Calculated properties

Calculations on a Cl atom (in ClH2Si; bonded to Si) of reacted SiH2Cl2 (split into ClH2Si (on Si) and Cl (on Si)) on bare Si(100), with buckled dimers (p(2×2)) (coverage 0.85 per nm²) with HSE06 ΔSCF on r2SCAN+rVV10 geometries (remark: not checked against measurements; other products may be lower) yield a Cl 2p3/2 core-level shift with respect to Si-bound Cl in gaseous SiH2Cl2 of -1.83 eV.
Calculations on a Cl atom (in Cl4Ta; bonded to Ta; accepting an H bond from O; one of 4 alike) of the adsorbed product of the step O-H* + TaCl5 → O-TaCl4* + HCl on hydroxylated α-Al2O3(0001) surface with 15.3 bridging OH groups per nm² (adsorbate coverage of 0.73 per nm²) with PBEsol ΔSCF on r2SCAN+rVV10 geometries (remark: not checked against measurements; the product may have lower forms) yield a core-level shift (CLS) of Cl 2p3/2 with respect to the mean over the distinct Cl atoms bound to Ta in the free TaCl5 molecule of -3.47 eV.
With PBEsol ΔSCF on r2SCAN+rVV10 geometries, we obtain for a Cl atom (bonded to H, and to Ti of the surface) of intact adsorbed HCl on bare (001) surface of C54-TiSi2 (adsorbate coverage of 0.64 per nm²) (remark: not checked against measurements; the thin slab distorts; the surface is metastable, as it has a lower form; at best metastable, as a reacted form is lower) a Cl 2p3/2 binding energy plus the adsorbate-free surface's work function minus the 2p3/2 binding energy of Cl bonded to H in gaseous HCl of -2.50 eV.
Calculations on a Cl atom (in Cl3Ta; bonded to Ta, and to Si of the surface) of reacted TaCl5 (split into Cl3Ta (on Co and Si), Cl (on Si) and Cl (on Co and Si)) on pristine CoSi2(111) terminated by a complete Si–Co–Si triple layer (adsorbate coverage of 0.91 per nm²) with RPBE ΔSCF on r2SCAN+rVV10 geometries (remark: not checked against measurements; other products may be lower) yield a core-level shift (CLS) of Cl 2p3/2, after addition of the surface's pre-adsorption work function, with respect to the mean over the distinct Cl atoms bound to Ta in the free TaCl5 molecule of -2.15 eV.